Simulation summary

compound & symmetry & method & remark & result \\
\hline
AlGaSTe2 & Cc & optB88-vdW & - & hole mass (harmonic mean over directions) 0.492 m_e \\
In3GaSe2S2 & Cm & HLE16 & - & hole mass (harmonic mean over directions) 0.536 m_e \\
rhombohedral Na$_2$CaSnCl$_6$ & R3, rhombohedral & r²SCAN & - & hole mass (harmonic mean over directions) 3.360 m_e \\
monoclinic YAsS$_2$ & Cm, monoclinic & mTASK & - & hole mass (harmonic mean over directions) 1.472 m_e \\
cubic Ba$_2$RhVO$_6$ & Fm$\bar{3}$m, cubic & TASK & doubtful & hole mass (harmonic mean over directions) 2.328 m_e \\
Sr2TaNbO7 & Cm & GGA-PBEsol & doubtful & hole mass (harmonic mean over directions) 1.713 m_e \\
rhombohedral ordered In$_{0.5}$Ga$_{2.5}$BN$_4$ & R3m, rhombohedral & r²SCAN & - & hole mass (harmonic mean over directions) 0.680 m_e \\
monoclinic CaSn$_5$Te$_6$ & C2/m, monoclinic & r²SCAN & - & hole mass (harmonic mean over directions) 0.104 m_e \\
Mg4TiSiO8 & F-43m & r²SCAN & - & hole mass (harmonic mean over directions) 2.230 m_e; highest zone-centre vibration of the computed cell 822.1 cm⁻¹; energy of mixing from Mg2SiO4 and Mg2TiO4 in the Fd-3m structure 14.31 meV/atom \\
monoclinic CaMgSe$_2$ & C2/m, monoclinic & LDA & - & hole mass (harmonic mean over directions) 0.374 m_e \\
rhombohedral LaCoH$_6$ & R$\bar{3}$m, rhombohedral & GGA-PBEsol & doubtful & hole mass (harmonic mean over directions) 3.313 m_e \\
rhombohedral AlScZn3S6 & R3m, rhombohedral & r²SCAN+D3(BJ) & - & hole mass (harmonic mean over directions) 0.769 m_e \\